| compound | symmetry | system | theory | remark | result |
|---|---|---|---|---|---|
| polar orthorhombic (Pca21) ZrO2 with Y on 3.12% of the cation sites and V on 3.12% of the cation sites | - | stress-free, one quasi-random Zr30YVO64 cell, uniform polarization reversal with oxygen crossing the cation planes, through Pbcm | r²SCAN+rVV10 | - | average displacement of the anions with respect to the cations 0.745 Å; Z* of an anion averaged over its travel -2.03 e |
| amorphous oxide with a metal composition of In:Ga:Zn = 5:1:3 | - | In atom (bonded to 6 O at 2.10 to 2.47 Å), defect-free, quenched sample 6 | r2SCAN | such values missed their lab check, which had only other elements; a learned potential made the glass | ¹¹⁵In NMR quadrupolar coupling parameter C_Q 215 MHz; EFG asymmetry parameter η 0.66 |
| argutite (GeO2) | - | Zn dopant on a Ge site, net spin 3 μB at charge +1 and 2 μB at charge 0 | HSE06 | - | (+1/0) CTL above the VBM 0.08 eV; (+1/0) CTL below the CBM 3.69 eV |
| ZrSiO4 | I41/amd | vacancy of O next to a vacancy of O, charge -1, spin 1/2, about C2 symmetry, nucleus: O with 1 Si at 1.68 Å and 2 Zr at 2.16 to 2.21 Å, 4.41 Å from the atom with the most spin, mean of 2 alike | PBEsol on HSE06 geometries | this charge is never the stable one | ¹⁷O isotropic hyperfine coupling constant 2.33 MHz; anisotropic ¹⁷O hyperfine coupling constant b (A∥ = a + 2b) 0.31 MHz; e²qQ/h for ¹⁷O -2.38 MHz; Voronoi spin population of the atom 0.000 electrons |
| a shorted capacitor of tetragonal (P4mm) KNbO3 (001) between VN(001) electrodes | - | 16 cation planes thick, ending in NbO2 below and KO above, rock-salt VN strained to fit the film, started as one domain, polarized toward the top interface, polarity named as it started | LDA on r²SCAN+rVV10 geometries | the same calculation in HSE06 missed its lab check; the film split into two opposed domains, so its polarization and field are only means; carriers spilled into the film in r2SCAN+rVV10, so barriers and fields reflect a pinned band edge, not the interface; rough, as the potential in the film isn't linear | Φ_n (P pointing away from the interface) -0.37 eV; Schottky barrier for electrons Φ_Bn (P toward the contact) -0.72 eV; hole SBH at the interface on the tail side of the polarization vector 1.83 eV; p-type Schottky barrier with polarisation pointing towards the interface 2.18 eV |
| initially bare Ru(10-10), after adsorbing 2.2 I per nm² | - | removal of one surface atom as Ru(g), 0.92 nm² cell | r²SCAN+rVV10 | not checked against measurements; an upper bound; its electronic state is in doubt; r2SCAN+rVV10's magnetism here may be an artefact | E_removal (easiest site found, any ligands from the surface) 7.83 eV |
| gas-phase ligand exchange Sb(N(CH3)2)3 + Zn(C2H5)2 → Sb(N(CH3)2)2(C2H5) + Zn(N(CH3)2)(C2H5) | - | - | ωB97M-V//ωB97X-D3(BJ) | not checked against measurements | reaction enthalpy ΔH_r (298 K) -7.0 kJ/mol; Gibbs free energy of reaction at 100 °C and 1 bar -13.2 kJ/mol; Gibbs free energy of reaction at 200 °C and 1 bar -14.6 kJ/mol; Gibbs free energy of reaction at 300 °C and 1 bar -16.0 kJ/mol; Gibbs free energy of reaction at 400 °C and 1 bar -17.4 kJ/mol |
| initially bare amorphous InGaZnO4, after adsorbing 3.4 HCl per nm² | - | reaction HCl(g) → HCl(surface, split or whole), 1.16 nm² cell | r²SCAN+rVV10 | not checked against measurements; a rebuilt layer, which a real surface needn't reach; one patch of a glass that a learned potential made | average ΔE of reaction over the coverage range from zero to the present coverage -2.44 eV; mean reaction energy between 1.7 nm⁻² and this coverage -2.47 eV |
| amorphous oxide with a metal composition of In:Ga:Zn = 3:2:1 | - | O atom (bonded to 2 In, 1 Ga and 1 Zn at 1.96 to 2.32 Å), defect-free, quenched sample 8 | r2SCAN | such values missed their lab check; a learned potential made the glass | oxygen-17 quadrupolar coupling C_Q -2.57 MHz; EFG asymmetry parameter η 0.42 |
| vitreous TiSi2O6 | - | reaction Si-O + H2O → Si-OH + H-O of one molecule with one Si-O bond, at one 1.61 Å bond picked as typical, with the attacked Si bonded to 4 O, and the leaving O to 1 Si and 1 Ti at an angle of 139° to the bond | r²SCAN+rVV10 | a learned potential made the glass; other bonds change too; the attacked bond doesn't fully break; counted from a lower form of the glass | ZPE correction to the reaction energy (from the gas-phase molecule and pristine glass) 0.13 eV |
| amorphous oxide with a metal composition of In:Ga:Zn = 2:3:1 | - | O atom (neighbours Zn at 1.98 Å (which has 4 O), Ga at 2.04 Å (5 O), In at 2.12 Å (5 O), In at 2.25 Å (6 O); 5.03 Å from the defect) at an O vacancy holding one H (charge 0; as H on metal; the missing O was bonded to 1 In and 2 Ga; nearest metals Ga at 1.7 Å, In at 2.2 Å, Ga at 2.4 Å, Ga at 3.4 Å and Ga at 3.8 Å) | LAK on r²SCAN geometries | a learned potential made the glass; this form is never the stable one in HSE06 | s-like net spin within the atom's PAW radius 0.008 electrons; p component of the local spin magnetization in the PAW sphere 0.072 electrons |
| Al2SbAs | P-4m2 | Pd on Al's site, an ordered alloy | r²SCAN+rVV10 | this charge state isn't settled | closest palladium–arsenic distance, charge state -1 2.50 Å; distance of the Pd atom from the lattice site, charge -1 0.09 Å |
| zircon-type HfSiO4 | - | Cu dopant on a Hf site, net spin 3 μB at charge 0 and 2 μB at charge -1 | r2SCAN | the same atoms are lower as another defect; the spin is unsure | ΔQ in the one-dimensional configuration coordinate diagram (0/-1) 1.67 amu^½ Å; largest atom displacement on changing charge state, 0/-1 0.07 Å |
| CH3CHCH2(a) → CH2CHCH2(a) + H(a) on the Ir(100) facet | - | - | rev-vdW-DF2 | not checked against measurements | ΔE of reaction with adsorbates at infinite separation -0.56 eV |
| reactant complex of the gas-phase abstraction Mo(PhMe)2 + OH → Mo(cyclo[C(CH2)CHCHCHCHCH])(PhMe) + H2O | - | doublet | PBE0-D3(BJ)//ωB97X-D3(BJ) | not checked against measurements | ΔH(298 K) relative to separated reactants -104.6 kJ/mol |
| bare (010) surface of β-Ga2O3 | - | band of the antisymmetric N-C stretch of CH3 bonded to N (mixed with the skeletal bend at Ga bonded to N and three O; one mode per cell) at the reacting site after the step SiMe3(NMe2) → SiMe3* + NMe2*, 1.4 nm² cell | PBEsol | the product may have lower forms | avg. bond length (stretching bonds) 1.482 Å |
| InGaZnO4:Nb (R3m) at a doping concentration of 7.7×10²⁰ cm⁻³ (6.25% of In replaced) | - | crystal with Ga and Zn in separate layers, periodic array of neutral dopants, at the undoped r2SCAN lattice, site symmetry 3m | r2SCAN | not checked against measurements; another form is close in energy, and other methods may prefer it | direction-averaged linear strain of the lattice at zero stress 0.086 %; c-axis lattice strain upon cell relaxation 0.088 %; fractional change in lattice spacing normal to c if the supercell were relaxed 0.085 %; dopant lattice expansion coefficient β = (Δa/a)/N 1.12 Å3; computed band gap change due to dopant-induced lattice strain alone -0.010 eV |
| Ni(CH2CHCH2)Cp adsorbed on Ni-terminated δ-Ni2Si(100) (axes b < a < c) precovered with 4.8 I per nm² | - | 1.05 nm² cell | rev-vdW-DF2 | this method missed its lab check on clean surfaces | formation energy referenced to the Ni(allyl)Cp molecule in the gas phase -0.84 eV |
| amorphous gallium zinc oxide with an atomic Ga:Zn ratio of 2:1 | - | O atom (bonded to 2 Ga and 1 Zn; 2.57 Å from the defect) at an O vacancy (charge 0; the missing O was bonded to 2 Ga and 2 Zn; nearest metals Zn at 2.1 Å, Ga at 2.2 Å, Ga at 2.2 Å, Zn at 2.3 Å and Ga at 3.5 Å) | HSE06 on r²SCAN geometries | such values missed their lab check; a learned potential made the glass | oxygen-17 quadrupolar coupling C_Q 5.51 MHz |
| (44-81) twin–matrix interface in TaN (structure type WC) | - | - | r2SCAN | not checked against measurements; a lower structure may exist | grain-boundary energy γ_GB 2.686 J m⁻²; excess volume per unit area 0.48 Å |
| homogeneous gas-phase protolytic reaction between RuOF4 and CH3OH producing RuO(CH3O)F3 and HF | - | - | PW6B95-D3(BJ)//ωB97X-D3(BJ) | the same calculation in ωB97M-V missed its lab check on transition metals' reaction enthalpies | reaction enthalpy ΔH_r (298 K) -55.5 kJ/mol |
| Ti2CN | #141 | Bi dopant on a N site, an ordered alloy | r2SCAN | not checked against measurements | E_sol(Bi) vs. bulk Bi and N2 11.91 eV |
| α-quartz SiO2(0001) with 9.7 geminal silanols per nm² | - | etch step (*O)2SiF2 + HCl(g) + NH3(g) → (*O)SiClF2 + *OH + NH3(g) (HCl breaking the Si-O back bond, with NH3 as the proton's relay), 1.44 nm² cell | HSE06-D3(BJ)//r²SCAN+rVV10 with a CCSD(T) cluster correction | not checked against measurements | ΔE (separated reactants → separated products) 0.77 eV; energy of reaction from infinitely separated reactants to surface-bound products prior to desorption 0.30 eV |
| Hf | P63/mmc | Pd migration by the interstitial mechanism | PBEsol on r²SCAN geometries | the same calculation in r2SCAN missed its lab check | E_saddle,max − E_sub 2.40 eV |
| lone Al ad-atom on Cu(110) | - | - | transition-state theory on RPBE with r²SCAN+rVV10's prefactor | the same calculation in r2SCAN+rVV10 missed its lab check on barriers | Γ_hop per path in the second easiest direction at 25 °C 0.00013 s⁻¹; Γ_hop per path in the second easiest direction at 100 °C 0.30 s⁻¹; Γ_hop per path in the second easiest direction at 250 °C 2000 s⁻¹; Γ_hop per path in the second easiest direction at 400 °C 260000 s⁻¹ |
| Mo(110)-(2×1) with 0.5 ML of O in threefold hollow sites | - | F atom (bonded to 3 Mo of the surface; one of 2 alike) of reacted ClF3 (split into Cl (on Mo) and 3 × F (on Mo)), coverage 0.89 per nm² | PBEsol ΔSCF on r²SCAN+rVV10 geometries | its lab check passed, but had no case like this; other products may be lower | BE(F 1s) relative to the Fermi edge with single-line experimental calibration 684.62 eV |
| amorphous Ta3N5 | - | reaction Ta-N + H2 → Ta-H + H-N of one molecule with one Ta-N bond, at one 2.15 Å bond picked as typical, with the attacked Ta bonded to 6 N, and the leaving N to 4 Ta at angles of 77°, 103° and 163° to the bond | transition-state theory on r²SCAN+rVV10 | not checked against measurements; a learned potential made the glass; other bonds change too; may be several orders of magnitude too high; the search is unsure in glasses with a metal; the attacked bond doesn't fully break; no tunnelling or back reaction | lg k at 25 °C (rate constant k in s⁻¹, reactant molecule already beside the bond) 11.0; decadic logarithm of the rate in s⁻¹, normalised per bond, with the dissolved molecules in equilibrium with 1 bar of gas at 25 °C -25.5 |
| zinc-blende CdS | F-43m | interstitial Ni | r²SCAN with HSE06 band edges | a lower state may be missing; less sure for a partly filled d or f shell | (+2/+1) CTL above the VBM 0.75 eV; (+2/+1) CTL below the CBM 1.36 eV; (+1/0) CTL above the VBM 1.85 eV; (+1/0) CTL below the CBM 0.26 eV |
| the gas-phase dissociation Fe(O2CH)2 → Fe(O2CH) + O2CH | - | - | CCSD(T)//ωB97X-D3(BJ) | not checked against measurements; a ground state's spin is unsure | BDE at 0 K 5.17 eV |
| AlN, layered hexagonal, buckling suppressed by constraint, cation-site dopants Zn (8.33%) and Hf (8.33%) | - | clamped to the wurtzite phase's (0001) plane at 0% biaxial strain, one quasi-random Al40Zn4Hf4N48 cell | r²SCAN+rVV10 | not checked against measurements | relative energy with respect to the wurtzite film 357.8 meV per formula unit |
| vitreous Hf2Si2O5N2 | - | reaction Hf-N + HCl → Hf-Cl + H-N of one molecule with one Hf-N bond, at one 2.41 Å bond picked as typical, with the attacked Hf bonded to 5 O and 3 N, and the leaving N to 2 Si and 2 Hf at angles of 90°, 97° and 129° to the bond | r²SCAN+rVV10 | this method missed its lab check on reaction energies; a learned potential made the glass; other bonds change too; the search is unsure in glasses with a metal; the molecule falls apart with no barrier; the attacked bond doesn't fully break | Gibbs energy of reaction Δ_rG (25 °C, all partial pressures 1 bar) 0.84 eV; Gibbs energy of reaction Δ_rG (400 °C, all partial pressures 1 bar) 1.46 eV; Gibbs energy of reaction Δ_rG (900 °C, all partial pressures 1 bar) 2.26 eV |
| amorphous oxide with a metal composition of In:Ga:Zn = 5:1:6 | - | O atom (bonded to 2 In and 2 Zn at 1.99 to 2.27 Å), defect-free, quenched sample 7 | r2SCAN | such values missed their lab check; a learned potential made the glass | oxygen-17 quadrupolar coupling C_Q -2.98 MHz; EFG asymmetry parameter η 0.81 |